Computed values

* Cu3VTe3S (space group No. 160), v_S, at the allowed chemical potentials that minimize its formation energy: r²SCAN with HSE06 band edges E_form at the VBM (q = +1) 2.38 eV, E_form at the VBM (q = 0) 2.87 eV
* pirquitasite (Ag2ZnSnS4) (space group No. 82), Li_Zn, at the allowed chemical potentials that minimize its formation energy: r²SCAN with HSE06 band edges E_form at the VBM (q = 0) 0.90 eV, E_form at the VBM (q = -1) 0.98 eV